Computed values

Formula; Space group; Case; experiment; Theory; Remark; Result
SiCO4; P21; -; -; DFT-PBEsol; -; "a-axis lattice constant 4.478 Å; lattice constant b 4.269 Å; lattice constant c 6.211 Å; mass per unit volume 2.912 g/cm³; average nearest-neighbor distance 1.457 Å; conventional unit cell angle β 90.23 degrees"
Cu6CrTa; #11; -; -; DFT-PBE; -; "a-axis lattice constant 4.468 Å; lattice constant b 5.477 Å; lattice constant c 8.609 Å; conventional unit cell angle β 90.00 degrees"
ordered CuIn0.25Ga0.75O2; #12; -0.8% biaxial strain in the (001) plane; -; DFT (LDA); -; "a-axis lattice constant 23.02 Å; lattice constant b 2.988 Å; lattice constant c 5.280 Å; mass per unit volume 6.599 g/cm³; average nearest-neighbor distance 1.854 Å; shortest Cu–neighbor distance in the first coordination shell 1.798 Å"
cubic perovskite strontium tin oxide; -; -; SrSnO3 (orthorhombic, Pnma): density 6.56 g/cm³ (powder, X-ray density); DFT-PBE; -; "a-axis lattice constant 4.112 Å; mass per unit volume 6.074 g/cm³; average nearest-neighbor distance 2.226 Å; shortest Sn–neighbor distance in the first coordination shell 2.056 Å; maximum first-shell bond length around tin 2.056 Å"
ordered Ga0.5Al0.5As0.5Sb0.5; #25; +2% uniaxial strain along [100]; -; DFT-PBE; -; "a-axis lattice constant 4.316 Å; lattice constant b 4.240 Å; lattice constant c 5.918 Å; mass per unit volume 4.499 g/cm³; average nearest-neighbor distance 2.571 Å; shortest Al–neighbor distance in the first coordination shell 2.541 Å"
CuLi2Cl3; #164; at 6 GPa; -; DFT-PBEsol; -; "a-axis lattice constant 3.466 Å; lattice constant c 8.345 Å; mass per unit volume 3.515 g/cm³; average nearest-neighbor distance 2.436 Å; shortest Cu–neighbor distance in the first coordination shell 2.440 Å; maximum first-shell bond length around copper 2.440 Å"
Fe2BaSi2O8; #165; -; -; PBE+U; -; "a-axis lattice constant 5.451 Å; lattice constant c 16.23 Å"
AlTi4N3 MAX phase; -; -2% biaxial strain in the (0001) plane; "unstrained AlTi4N3 (MAX phase, P63/mmc): a = 2.98, c = 23.37 Å; unstrained AlTi4N3 (P63/mmc): density 4.76 g/cm³ (theoretical density from lattice parameters)"; DFT-PBEsol; -; "a-axis lattice constant 2.905 Å; lattice constant c 23.51 Å; mass per unit volume 5.034 g/cm³; average nearest-neighbor distance 2.147 Å; shortest Ti–neighbor distance in the first coordination shell 2.032 Å; maximum first-shell bond length around titanium 2.101 Å"
VHf2CN2; #71; -2.4% biaxial strain in the (001) plane; -; DFT-PBE; doubtful; "a-axis lattice constant 3.115 Å; lattice constant b 4.285 Å; lattice constant c 9.678 Å; mass per unit volume 11.52 g/cm³; average nearest-neighbor distance 2.143 Å; shortest N–neighbor distance in the first coordination shell 2.143 Å"
AlCsSeTe; #69; +1.5% uniaxial strain along [010]; -; DFT-PBE; -; "a-axis lattice constant 6.992 Å; lattice constant b 12.61 Å; lattice constant c 13.08 Å; mass per unit volume 4.223 g/cm³; average nearest-neighbor distance 2.772 Å; shortest Cs–neighbor distance in the first coordination shell 3.496 Å"
Sn2GeSi; Cm; +0.8% uniaxial strain along [100]; -; DFT-PBE; -; "a-axis lattice constant 22.59 Å; lattice constant b 4.315 Å; lattice constant c 7.102 Å; mass per unit volume 4.865 g/cm³; average nearest-neighbor distance 2.558 Å; shortest Si–neighbor distance in the first coordination shell 2.370 Å"
alpha-titanium aluminium carbide 312; -; -1% biaxial strain in the (0001) plane; unstrained Ti3AlC2 (P63/mmc): a = 3.07, c = 18.58 Å (polycrystal), density 4.21 g/cm³; DFT-PBEsol; -; "a-axis lattice constant 3.021 Å; lattice constant c 18.60 Å; mass per unit volume 4.398 g/cm³; average nearest-neighbor distance 2.207 Å; shortest C–neighbor distance in the first coordination shell 2.051 Å; maximum first-shell bond length around carbon 2.166 Å"
Mo2P3F3; #65; at 1.5 GPa; -; DFT-r2SCAN; -; "a-axis lattice constant 8.577 Å; lattice constant b 9.324 Å; lattice constant c 3.992 Å; mass per unit volume 3.556 g/cm³; average nearest-neighbor distance 2.123 Å; shortest Mo–neighbor distance in the first coordination shell 2.007 Å"
NbKH3; #221; -2% biaxial strain in the (111) plane; -; DFT-PBE; -; "a-axis lattice constant 3.946 Å; mass per unit volume 3.653 g/cm³; average nearest-neighbor distance 2.130 Å; shortest H–neighbor distance in the first coordination shell 1.973 Å; maximum first-shell bond length around hydrogen 1.973 Å; out-of-plane strain ε_⊥ for the (111) orientation 1.093 %"
NiFe7B4; #38; at 10 GPa; -; DFT-PBE; -; "a-axis lattice constant 4.158 Å; lattice constant b 7.039 Å; lattice constant c 7.078 Å; mass per unit volume 7.902 g/cm³; average nearest-neighbor distance 2.097 Å; shortest Fe–neighbor distance in the first coordination shell 2.119 Å"
cubic perovskite AlBiO3; -; started as Pm-3m; AlBiO3 (perovskite, R3c): density 8.201 g/cm³ (from unit-cell volume); DFT-PBEsol; -; "a-axis lattice constant 3.754 Å; mass per unit volume 8.914 g/cm³; average nearest-neighbor distance 2.032 Å; smallest separation between any bismuth atom and another atom 2.654 Å"
Nb2RbO5; #65; -1.5% biaxial strain in the (001) plane; -; DFT-r2SCAN; -; "a-axis lattice constant 4.084 Å; lattice constant b 12.33 Å; lattice constant c 3.945 Å; mass per unit volume 5.871 g/cm³; average nearest-neighbor distance 2.098 Å; shortest Nb–neighbor distance in the first coordination shell 1.969 Å"
WHfN2; #187; -; -; DFT-PBE; -; "a-axis lattice constant 2.947 Å; lattice constant c 5.898 Å; mass per unit volume 14.61 g/cm³; average nearest-neighbor distance 2.211 Å"
In2AlAs2Sb; Imm2; -2% uniaxial strain along [001]; -; DFT (LDA); -; "a-axis lattice constant 4.303 Å; lattice constant b 4.329 Å; lattice constant c 17.76 Å; mass per unit volume 5.301 g/cm³; average nearest-neighbor distance 2.575 Å; shortest As–neighbor distance in the first coordination shell 2.496 Å"
HfNiSi2; Pmn21; +1.5% uniaxial strain along [100]; -; DFT-PBE; -; "a-axis lattice constant 3.924 Å; lattice constant b 5.645 Å; lattice constant c 5.157 Å; mass per unit volume 8.529 g/cm³; average nearest-neighbor distance 2.471 Å; shortest Ni–neighbor distance in the first coordination shell 2.386 Å"
NbVO4; #65; +0.5% biaxial strain in the (001) plane; -; DFT-PBEsol; -; "a-axis lattice constant 6.601 Å; lattice constant b 6.694 Å; lattice constant c 2.940 Å; mass per unit volume 5.312 g/cm³; average nearest-neighbor distance 1.975 Å; shortest V–neighbor distance in the first coordination shell 1.962 Å"
ordered Hf0.5Ti0.5Ge; #51; -; -; DFT-PBEsol; -; "a-axis lattice constant 7.574 Å; lattice constant b 3.793 Å; lattice constant c 4.724 Å; mass per unit volume 9.094 g/cm³; average nearest-neighbor distance 2.681 Å"
defect chalcopyrite cadmium selenogallate; #82; +1.5% biaxial strain in the (001) plane; unstrained CdGa2Se4 (defect chalcopyrite, I-4): a = 5.73, c = 10.7 Å (298 K), density 5.32 g/cm³; DFT-r2SCAN; -; "a-axis lattice constant 5.901 Å; lattice constant c 10.62 Å; mass per unit volume 5.098 g/cm³; average nearest-neighbor distance 2.458 Å; shortest Ga–neighbor distance in the first coordination shell 2.422 Å; maximum first-shell bond length around gallium 2.425 Å"
ordered SnS1.25Se0.75; #8; Cm order with 33% unlike pairs; -; PBE+D3(BJ); -; "a-axis lattice constant 24.44 Å; lattice constant b 3.734 Å; lattice constant c 6.458 Å; mass per unit volume 5.095 g/cm³; average nearest-neighbor distance 2.623 Å; conventional unit cell angle β 105.3 degrees"